Calculated properties

Ruddlesden-Popper Ba4Zr3S10 (I4/mmm), ε_[110] = +1.5%, uniaxial by CHGNet 0.3.0 (machine-learned potential) -> E(ε) − E(0) 0.886 meV per atom, axial stress under uniaxial loading (tensile positive) 0.643 GPa
monoclinic SbSe2 (C2/m), biaxially strained by +2% in the (001) plane, cell otherwise fixed by PET-OMAD-S+D3(BJ) (machine-learned potential) -> E(ε) − E(0) 6.897 meV per atom, mean biaxial stress (tension positive) 2.187 GPa
hexagonal lanthanum oxysulfide (P-3m1), ε_[1-100] = -3%, uniaxial by r2SCAN meta-GGA -> E(ε) − E(0) 7.115 meV per atom, axial stress under uniaxial loading (tensile positive) -3.654 GPa
monoclinic Zn4TeSSe2 (Cm), ε_[010] = -2.4%, uniaxial by r2SCAN meta-GGA -> E(ε) − E(0) 3.679 meV per atom, axial stress under uniaxial loading (tensile positive) -2.054 GPa
Cd2Zn4S5Te (P3), -3% biaxial strain in the (0001) plane by Stillinger-Weber (force field) -> E(ε) − E(0) 21.28 meV per atom, mean biaxial stress (tension positive) -5.146 GPa
pyrochlore bismuth stannate, biaxially strained by +2% in the (110) plane, cell otherwise fixed by r2SCAN meta-GGA -> E(ε) − E(0) 12.19 meV per atom, mean biaxial stress (tension positive) 7.282 GPa
2H-copper gallium oxide, ε_[0001] = +1%, uniaxial by DFT (PBEsol) -> E(ε) − E(0) 1.401 meV per atom, axial stress under uniaxial loading (tensile positive) 4.238 GPa
Cu2SiSe3 (Cc), +2.25% biaxial strain in the (010) plane, other dimensions held by MACE-MPA-0+D3(BJ) (machine-learned potential) -> E(ε) − E(0) 9.537 meV per atom, mean biaxial stress (tension positive) 3.167 GPa
Ga2TeSe (Ima2), +3% biaxial strain in the (001) plane by MACE-MPA-0 (machine-learned potential) -> E(ε) − E(0) 5.810 meV per atom, mean biaxial stress (tension positive) 1.137 GPa
orthorhombic VRh (Cmmm), biaxial ε∥ = -2%, (001) plane by PET-OMat-S (machine-learned potential) -> E(ε) − E(0) 13.52 meV per atom, mean biaxial stress (tension positive) -8.038 GPa
monoclinic Cs2H2Te (C2/c), biaxial ε∥ = +1%, (010) plane by r2SCAN meta-GGA -> E(ε) − E(0) 0.501 meV per atom, mean biaxial stress (tension positive) 0.003 GPa
MnAl (Pm-3m), +1% biaxial strain in the (110) plane by SevenNet-l3i5 (machine-learned potential) -> E(ε) − E(0) 1.649 meV per atom, mean biaxial stress (tension positive) 1.982 GPa